Computed values

With r²SCAN+rVV10, we obtain for Cs$_{2}$CaP$_{2}$S$_{6}$ (P2$_{1}$/c, No. 14) a volume per atom of 29 A^3/atom.